Computed values

Hf3O (R-3c), (11-23)-oriented surface; r²SCAN; molecular N2 adsorption energy (DFT, r2SCAN) -3.95 eV
Ca4F10Mn (R-3m); r2SCAN+U; average volume per atom 13.0 Å3/atom